{"formula": "bare Mo(110)", "case": "C atom (bonded to O and Cr, and to 3 Mo of the surface; one of 3 alike) of intact adsorbed Cr(CO)6, coverage 0.89 per nm²", "xc": "RPBE ΔSCF on r2SCAN+rVV10 geometries", "remark": "its lab check passed, but had no case like this", "C 1s core-level binding energy relative to E_F (calibrated against one experimental peak) [eV]": 284.64}
{"formula": "bare, unpassivated NiSi(010) (space group No. 62, Pnma setting, b shortest)", "case": "C atom (bonded to H, O and 2 C) of intact adsorbed AlMe2(OiPr), surface coverage 0.44 nm⁻²", "xc": "RPBE ΔSCF on r2SCAN+rVV10 geometries", "remark": "its lab check passed, but had no case like this; the thin slab distorts; the surface is metastable, as it has a lower form; at best metastable, as a reacted form is lower", "C 1s core-level binding energy relative to E_F (calibrated against one experimental peak) [eV]": 286.64}
{"formula": "hydroxylated wurtzite ZnO(10-10) with 3.0 on-top OH, 3.0 μ-OH and 3.0 H2O per square nanometre", "case": "C atom (in C5HF6O2; bonded to O and 2 C; one of 2 alike) of reacted hexafluoroacetylacetone (enol) (split into C5HF6O2 (on Zn) and H (on O)), surface coverage 0.75 nm⁻²", "xc": "PBEsol ΔSCF on r2SCAN+rVV10 geometries", "remark": "its lab check passed, but had no case like this; other products may be lower; less sure, as electrons probably drifted into a level that the hole pulls down", "BE(C 1s) relative to E_vac of the surface prior to adsorption (single-line experimental calibration) [eV]": 291.98}
{"formula": "bare Ge(100) in the p(2×2) buckled-dimer reconstruction", "case": "C atom (bonded to H, 2 C and Co; one of 5 alike) of intact adsorbed CoCp(CO)2, surface coverage 0.78 nm⁻²", "xc": "PBEsol ΔSCF on r2SCAN+rVV10 geometries", "remark": "its lab check passed, but had no case like this; less sure, as electrons probably drifted into a level that the hole pulls down", "BE(C 1s) relative to E_vac of the surface prior to adsorption (single-line experimental calibration) [eV]": 290.42}
{"formula": "adsorbate-free W (110) facet", "case": "C atom (bonded to H and 2 C, and to 2 W of the surface) of intact adsorbed RuCp2, surface coverage 0.88 nm⁻²", "xc": "r2SCAN ΔSCF on r2SCAN+rVV10 geometries", "remark": "its lab check passed, but had no case like this; partly dissociated, with a bond stretched by over 18%", "C 1s core-level binding energy relative to E_F (calibrated against one experimental peak) [eV]": 284.40}
{"formula": "bare m-ZrO2(-111) surface", "case": "C atom (bonded to O and Co, and to O of the surface) of intact adsorbed CoCp(CO)2, surface coverage 0.75 nm⁻²", "xc": "HSE06 ΔSCF on r2SCAN+rVV10 geometries", "remark": "its lab check passed, but had no case like this; less sure, as electrons probably drifted into a level that the hole pulls down", "BE(C 1s) relative to E_vac of the surface prior to adsorption (single-line experimental calibration) [eV]": 292.23}
{"formula": "bare Cu(111)", "case": "C atom (bonded to 3 H and O; one of 4 alike) of intact adsorbed Sn(OMe)4, coverage 1.14 per nm²", "xc": "PBEsol ΔSCF on r2SCAN+rVV10 geometries", "remark": "its lab check passed, but had no case like this; partly dissociated, with a bond stretched by over 18%; the hole is probably overscreened in this small cell; a charge-transfer final state, so the main line may lie higher", "C 1s core-level binding energy relative to E_F (calibrated against one experimental peak) [eV]": 286.21}
{"formula": "adsorbate-free Ta (110) facet", "case": "C atom (bonded to 3 H and Si; one of 3 alike) of intact adsorbed SiMe3Cl, surface coverage 0.81 nm⁻²", "xc": "RPBE ΔSCF on r2SCAN+rVV10 geometries", "remark": "its lab check passed, but had no case like this; at best metastable, as a reacted form is lower; the hole is probably overscreened in this small cell; a charge-transfer final state, so the main line may lie higher", "C 1s core-level binding energy relative to E_F (calibrated against one experimental peak) [eV]": 285.10}
{"formula": "bare β-Si3N4 (0001) surface", "case": "C atom (bonded to 2 F and 2 C; C-F 1.33 Å, C-C 1.57 to 1.58 Å; one of 3 alike) of intact adsorbed octafluorocyclobutane, surface coverage 0.67 nm⁻²", "xc": "HSE06 ΔSCF on r2SCAN+rVV10 geometries", "remark": "its lab check passed, but had no case like this; the surface is metastable, as it has a lower form; at best metastable, as a reacted form is lower; less sure, as electrons probably drifted into a level that the hole pulls down", "BE(C 1s) relative to E_vac of the surface prior to adsorption (single-line experimental calibration) [eV]": 297.15}
{"formula": "non-crystalline HfO2 carrying 6.7 OH per nm² of surface", "case": "C atom (bonded to 3 H and C; one of 3 alike) of intact adsorbed tBuOH, surface coverage 0.84 nm⁻²", "xc": "PBEsol ΔSCF on r2SCAN+rVV10 geometries", "remark": "its lab check passed, but had no case like this; one small patch, and a learned potential made the glass", "BE(C 1s) relative to E_vac of the surface prior to adsorption (single-line experimental calibration) [eV]": 289.68}
{"formula": "clean TiN(100)", "case": "C atom (in C4H10N; bonded to 2 H, N and C; one of 2 alike) of the adsorbed product of the step SiH2(NEt2)2 → SiH2(NEt2)* + NEt2*, surface coverage 0.86 nm⁻²", "xc": "RPBE ΔSCF on r2SCAN+rVV10 geometries", "remark": "its lab check passed, but had no case like this; the program warned about the relaxation's electronic state; the product may have lower forms; the hole is probably overscreened in this small cell", "C 1s core-level binding energy relative to E_F (calibrated against one experimental peak) [eV]": 286.24}
{"formula": "Ru(0001)-(2×2) with 0.25 ML of O in hcp sites", "case": "C atom (bonded to 3 H and N; C-N 1.47 Å; one of 3 alike) of intact adsorbed Hf(NEtMe)4, surface coverage 0.57 nm⁻²", "xc": "PBEsol ΔSCF on r2SCAN+rVV10 geometries", "remark": "its lab check passed, but had no case like this", "C 1s core-level binding energy relative to E_F (calibrated against one experimental peak) [eV]": 285.06}